When LaRuSb in P213 is calculated with r2SCAN, the formation energy per atom is -0.63 eV per atom. When Li9Pd2 in C2/m is calculated with r2SCAN, the formation energy per atom is -0.19 eV per atom. When HfSiS in Pnma is calculated with r2SCAN, the formation energy per atom is -0.86 eV per atom. We ran r²SCAN+U on Cs2NiFeO4 in Cmc21 and found that its formation energy per atom is -1.47 eV per atom.